Simulation summary

cubic Mg₆SiO₈ in Fm-3m, #225, (100) surface plane, outermost layer O, subsurface Mg₄O₂, from the bulk band edges
functional: HSE06
electron affinity χ: -0.3 eV